Task: estimate the DFT-LDA result for Ti2NbZn [#225].
Answer: near-Fermi-level density of states (DOS, window half-width ≈ 0.2 eV) 0.986 states/eV per atom and average vF 2.927 10⁵ m/s

Task: estimate the HSE06 hybrid DFT result for ordered MnAl1.5In0.5 [#69] (remark: doubtful).
Answer: polycrystalline shear wave velocity 3.051 km/s and θD from elastic constants 373.8 K

Q: What does HSE06 hybrid DFT give for NiCuAs [P4/nmm]?
A: The heat of formation is -0.18 eV per atom.

Task: estimate the GGA-PBEsol result for KAlSiO4 [#82] (+3.6% biaxial strain in the (110) plane, other dimensions held) (remark: without LO-TO splitting).
Answer: highest phonon wavenumber at q = 0 (without LO–TO splitting) 991 cm⁻¹

Q: What does GGA-PBEsol give for LuMoO4Br [#2]?
A: The calculated bandgap energy is 1.92 eV.

Task: estimate the rVV10 result for VS2 [R-3m].
Answer: near-Fermi-level density of states (DOS, window half-width ≈ 0.2 eV) 0.547 states/eV per atom, average vF 3.183 10⁵ m/s, spin polarization near EF 2.63 % and largest local spin magnetic moment μ_spin 0.564 μ_B

Q: What does r2SCAN+SOC give for GaAl2BSb4 [#6]?
A: The cell volume per atom is 26.2 Å³ per atom.

Q: What does GGA-PBEsol give for Mg2HgP2 [P3m1]?
A: The cell volume per atom is 19.6 Å³ per atom.

Q: What does DFT-LDA give for alpha-ZrSi [Pnma]?
A: The near-Fermi-level density of states (DOS, window half-width ≈ 0.2 eV) is 0.254 states/eV per atom and the ΔE relative to Cmcm is 0.91 meV/atom.

Task: estimate the PBEsol+U result for Mg2CdZnSe4 [#111].
Answer: C13 45.05 GPa, C33 65.20 GPa, C44 24.14 GPa, Poisson's ratio (Hill) 0.350, longitudinal sound velocity vl (polycrystalline) 4.144 km/s and polycrystalline shear wave velocity 1.989 km/s

Q: What does r2SCAN meta-GGA give for CdHg5Se2Te4 [#8] (at 3 GPa)?
A: The length of lattice vector a is 14.80 Å, the b is 4.477 Å, the unit cell dimension c is 12.56 Å, the ρ_calc is 7.856 g/cc, the mean NN distance is 2.691 Å and the shortest Se–neighbor distance in the first coordination shell is 2.614 Å.

Q: What does GGA-PBEsol give for rocksalt AgCl [#225]?
A: The K0 is 57 GPa.
Measurements on it find a bulk modulus of 43.4 GPa (295 K, calculated from measured elastic constants).

Q: What does GGA-PBEsol give for ScYN2 [P4/nmm]?
A: The K0 is 183 GPa.

Task: estimate the DFT-LDA result for Hf3Co6Al2In [#71].
Answer: near-Fermi-level density of states (DOS, window half-width ≈ 0.4 eV) 0.703 states/eV per atom, spin polarization near EF 11.82 % and largest local spin magnetic moment μ_spin 0.449 μ_B

Q: What does HSE06 hybrid DFT give for CaYAgZn [#216]?
A: The near-Fermi-level density of states (DOS, window half-width ≈ 0.2 eV) is 0.582 states/eV per atom.

Task: estimate the r2SCAN+rVV10 result for V4Pd [Fmmm].
Answer: cell volume per atom 13.5 Å³ per atom

Q: What does PET-OMat-S (machine-learned potential) give for In2Ga2AlAs5 [#160]?
A: The heat of formation is -0.30 eV per atom.

Q: What does DFT-LDA give for Pb2Ge2STe3 [#160] (+3.6% biaxial strain in the (0001) plane, other dimensions held)?
A: The energy difference ΔE with respect to the unstrained lattice is 24.02 meV/atom and the half-trace of the in-plane stress tensor (compression negative) is 3.648 GPa.

Task: estimate the PET-MAD-S 1.6 (machine-learned potential) result for ordered Hf2Se0.5S0.5 [#187].
Answer: heat of formation -1.05 eV per atom

Q: What does PBE0-1/3 give for KScSeTe [#160]?
A: The calculated smallest direct gap is 3.683 eV.

Task: estimate the AM05 result for Sr3Tl2As4 [#12].
Answer: near-Fermi-level density of states (DOS, window half-width ≈ 0.2 eV) 0.123 states/eV per atom

Task: estimate the GGA-PBEsol result for NaAlS2 [#15].
Answer: K0 24 GPa

Task: estimate the PBEsol+DMFT result for Ti4ZnSiC2 [#187].
Answer: maximum PM-phase persistent d-shell moment 0.085 μ_B, maximum instantaneous local moment of a d shell 1.567 μ_B and quasiparticle mass renormalization 1.109

Task: estimate the PET-OMAD-S (machine-learned potential) result for Au3Zn [#123] (remark: without LO-TO splitting).
Answer: highest phonon wavenumber at q = 0 (without LO–TO splitting) 178 cm⁻¹

Task: estimate the HSE06 hybrid DFT result for In2B2P3Sb [#160] (remark: doubtful).
Answer: calculated smallest direct gap 0.362 eV

Q: What does SCAN give for Sn6S5Te [#12] (remark: doubtful: it includes the strain energy of another functional's geometry)?
A: The heat of formation is -0.34 eV per atom.

Task: estimate the optB88-vdW result for BaAlZn2Ga2 [#164] (remark: doubtful).
Answer: near-Fermi-level density of states (DOS, window half-width ≈ 0.2 eV) 0.467 states/eV per atom

Q: What does r2SCAN meta-GGA give for Ti2Mo [#63]?
A: The cell volume per atom is 16.4 Å³ per atom.

Q: What does r2SCAN meta-GGA give for Pb4Se2STe [#8] (+1% uniaxial strain along [001]) (remark: without LO-TO splitting)?
A: The highest phonon wavenumber at q = 0 (without LO–TO splitting) is 170 cm⁻¹.

Task: estimate the GW (G₀W₀@HSE06) result for GeSnS3Se [#6].
Answer: calculated smallest direct gap 1.723 eV

Task: estimate the PBEsol+D3 result for B2NP [Pmn21].
Answer: heat of formation -0.59 eV per atom

Task: estimate the HSE06 hybrid DFT result for MgMoN2 [#194] (+4.5% biaxial strain in the (10-10) plane, other dimensions held).
Answer: calculated bandgap energy 1.16 eV